Simulation summary

TaS2, sheet | DFT-LDA | work function: 6.14 eV
MoSTe, sheet, two layers, parallel, Te over a hollow | r²SCAN+rVV10 (remark: doubtful) | work function: 6.02 eV